[optB88-vdW//rev-vdW-DF2] reaction Co(tmeda)(C2H4)* → Co(tmeda)* + C2H4* on Co(0001), tmeda: tetramethylethylenediamine (remark: this method puts whole depositions too far uphill): reaction energy E_rxn, non-interacting separate adsorbates = -0.54 eV